First-principles data

B2 PdBe (Pm-3m), r2SCAN structure / LAK + Boltzmann transport with a constant mean free path (remark: the same calculation in r2SCAN missed its lab check; the lattice has imaginary phonons at 295 K in one or more functionals; the mean Hall coefficient's sign depends on the scattering that is assumed) / weak-field ordinary Hall coefficient at 295 K -0.762 ×10⁻¹⁰ m³/C
amorphous InGaZnO4 generated with a cooling rate of 270 K/ps, O atom (bonded to 1 In, 1 Ga and 1 Zn at 1.86 to 2.09 Å), defect-free, quenched sample 1 / HSE06 on r2SCAN geometries (remark: such values missed their lab check; a learned potential made the glass) / ¹⁷O C_Q 5.55 MHz
amorphous In-Ga-Zn oxide (In:Ga:Zn = 3:1:1), O atom (bonded to 2 In and 2 Zn; 2.56 Å from the defect) at interstitial H (charge -1; as H on metal; nearest metals In at 1.9 Å, In at 1.9 Å, Ga at 2.7 Å, Zn at 3.0 Å and Zn at 3.0 Å) / LAK on r2SCAN geometries (remark: such values missed their lab check; a learned potential made the glass; usually not the lowest form at this charge; includes a lasting rearrangement of the glass) / ¹⁷O C_Q -2.13 MHz
the gas-phase oxidative addition CuI + HCl → CuHClI / CCSD(T)//ωB97X-D3(BJ) (remark: the same calculation in ωB97M-V missed its lab check on activation energies; a large T1 diagnostic; its basis overbinds saddles with such heavy atoms, so the barrier is probably too low) / H(TS) − H(separated reactants) at 298 K on the triplet (S = 1) surface 263.9 kJ mol⁻¹
bare Mo(110), reaction Ru(EtCp)2 → C14H17Ru* + H* (by C-H scission; Ru(EtCp)2 = bis(ethylcyclopentadienyl)ruthenium) at a full inhibitor layer of trimethoxy(propyl)silane (bound by Si(nPr)(OMe)3 → SiC5H13O2* + CH2O* + ½ H2; 2.0 per nm²), less one molecule per cell,, 1.54 nm² cell / rev-vdW-DF2//r2SCAN+rVV10 (remark: not checked against measurements) / saddle-point energy relative to the isolated reactants -1.47 eV / reaction barrier from the adsorbed state 0.03 eV / ΔE‡ shift of the TS level by the inhibitor (inhibited − uninhibited, best site on each) 1.23 eV / energy change of reaction from isolated reactants to adsorbed products -2.58 eV
H-passivated Ge(100)-2×1 surface made up of H–Ge–Ge–H dimers, band of the bend of GeH bonded to three Ge (6 modes per cell) at the reacting site before the step Ge-H* + MoO2Cl2 → Ge-MoO2Cl* + HCl, 1.3 nm² cell / r2SCAN+rVV10 / intensity-weighted ⟨ν̃_harm⟩ 554 cm-1 / ν̃_harm with H replaced by ²H 395 cm-1
clean Ge(001)-2×1, reaction 2 P (top layer) → P2(g) + a dimer vacancy (desorption of a group V dimer) at the two atoms of one dimer (bare P and bare P), 2.56 nm² cell / r2SCAN+rVV10 (remark: not checked against measurements; no saddle was found) / activation energy Ea 4.29 eV
(111)-oriented CoSi2 with a bare surface ending in the atomic planes Si, Co, Si, N atom (bonded to 3 C, and to Si of the surface) of intact adsorbed NMe3, coverage 0.91 per nm² / r2SCAN on r2SCAN+rVV10 geometries / N Bader charge (ground state) -1.28 e / final-state Bader charge of N, including the core-hole charge -1.21 e / adsorbate Bader electron gain in the core-hole state (overstates charge transfer) 0.32
a free-standing (001) film of 6 cation layers cut from polar orthorhombic (Pca21) HfO2, polar axis c, 1×2 cell, with 1 × (OH⁻ added on the positive face and H⁺ added on the negative face) per 52 Å² cell / r2SCAN+rVV10 (remark: the same calculation in HSE06 missed its lab check; sensitive to the arrangement of H; the k-mesh can miss a band edge) / depth of the bulk valence band maximum below the vacuum level of the positive polar face 8.17 eV / IE from the bulk valence band edge (P⁻ face) 7.42 eV
Lu-doped wurtzite AlN with Lu on 16.7% of cation sites, (0001) film at -3% biaxial strain, one quasi-random Al40Lu8N48 cell, uniform polarization reversal through the layered hexagonal structure / HSE06 on r2SCAN+rVV10 geometries / calculated bandgap energy (at the transition state) 4.0 eV
gaseous NbBr3, name: niobium tribromide / B2GP-PLYP-D3(BJ)//ωB97X-D3(BJ) (remark: not checked against measurements) / ionisation energy (vertical) 7.73 eV / IP_ad 7.59 eV / vertical electron affinity 1.94 eV / adiabatic EA 2.20 eV / vertical detachment energy of the anion 2.45 eV
H3PO4-mediated Al–N bond scission in aqueous [Al(OH)3–NH2]⁻ (cluster model for AlN in alkaline media), 3 further explicit waters, etchant at 1 mol/L, a path on which the metal first binds the new group / ωB97M-V/C-PCM//B3LYP-D4 (remark: this method missed its lab check; includes the metal's uptake of water; the metal may hold too few waters) / G_rel of the reactant complex (RC) at 25 °C, with the infinitely separated reactants set to zero -93.8 kJ mol⁻¹ / free energy of the Al–O bond-forming transition state TS1 relative to the isolated reactants at 25 °C -87.1 kJ mol⁻¹ / intermediate free energy referenced to the free reactants (bond not yet broken, entering group other than water bonded to the metal, 25 °C) -116.2 kJ mol⁻¹ / Gibbs free energy of TS2 (Al–N bond cleavage) relative to the separated reactants at 25 °C -104.9 kJ mol⁻¹ / Gibbs free energy of the product complex relative to the separated reactants at 25 °C -140.7 kJ mol⁻¹
P–O bond cleavage in PH(O)(OCH2CH3)-OCH2CH3 via acid hydrolysis with H3O⁺ in water, 3 further explicit waters, etchant at 1 mol/L, associative path / ωB97M-V/C-PCM//B3LYP-D4 (remark: this method missed its lab check; the change with temperature is unreliable; a lower path may exist; probably too high, as the hydronium must stay beside the bond) / log10 of the reaction rate per bond in 1/s from the Eyring equation at 80 °C with 1 M etchant -5.8 / log10 of the reaction rate per bond in 1/s from the Eyring equation at 160 °C with 1 M etchant -4.0
cubic boron monoarsenide, Cr substitutional on B (Cr_B), charge +1, 2 unpaired electrons, no free-carrier scattering, 1e20 defects/cm³ / PBEsol (partly with r2SCAN force constants) + T-matrix and Boltzmann transport (remark: the same calculation in r2SCAN missed its lab check on dopants that give free carriers; leaves out scattering by the defect's spin or reorientation; from a small supercell, whose images affect the defect strongly) / ⟨τph-def⁻¹⟩ at 1.5 THz (IFC perturbation only) 0.98 ns⁻¹ / ⟨τph-def⁻¹⟩ at 2 THz (IFC perturbation only) 3.9 ns⁻¹ / ⟨τph-def⁻¹⟩ at 3 THz (IFC perturbation only) 130 ns⁻¹ / ⟨τph-def⁻¹⟩ at 4 THz (IFC perturbation only) 130 ns⁻¹ / ⟨τph-def⁻¹⟩ at 6 THz (IFC perturbation only) 65 ns⁻¹ / ⟨τph-def⁻¹⟩ at 8 THz (IFC perturbation only) 49 ns⁻¹
alpha-aluminium oxide, Mo substitutional on Al (Mo_Al) / DD-RSH-CAM / emission FWHM at 300 K for electron capture in charge state +1 0.83 eV
gaseous Ge(OH)4, name: tetrahydroxygermane / PBE0-D3(BJ)//ωB97X-D3(BJ) (remark: not checked against measurements) / ionisation energy (vertical) 11.41 eV / IP_ad 10.71 eV / adiabatic EA 0.02 eV / vertical detachment energy of the anion 2.13 eV